Computed values

| formula | space group | system | method | enthalpy relative to the R-3 structure [meV/atom] |
|---|---|---|---|---|
| cubic O6SbSr2Ta | Fm-3m | under 6 GPa | DFT-r2SCAN | 96.22 |